* orthorhombic Zn2CaO3 [Imm2, orthorhombic]: r2SCAN+rVV10 net moment 0.0 μB/atom
* normal spinel Ga2CoO4: r²SCAN net moment 0.0 μB/atom
* RbFeSi2O6 [C2/c]: r2SCAN+U net moment 0.0 μB/atom
* tetragonal K2Rb2OBr2 [I4/mmm, tetragonal]: r2SCAN+rVV10 net moment 0.0 μB/atom